First-principles data

crystal	space group	system	functional	result
orthorhombic AsGa3InP3	Amm2	-	PBE+D3	E_form -0.36 eV/atom
hexagonal N6NbTa4V	P-6	at 5 GPa	DFT-PBEsol	mean atomic volume 10.7 Å3/atom
tetragonal As2Fe2LiZn	P4mm	+2% uniaxial strain along [001]	MACE-MPA-0 (machine-learned potential)	strain energy E_s 1.980 meV/atom; stress along the uniaxial loading direction (positive for tension) 2.160 GPa
hexagonal BiFMo	P-6m2	-	rev-vdW-DF2	mass density 9.192 g/cm^3; average distance from each atom to its closest neighbor 2.590 angstrom; unit-cell edge length a 3.221 angstrom; c 13.03 angstrom; average nearest-neighbor distance at the 12-coordinate Bi site 3.214 angstrom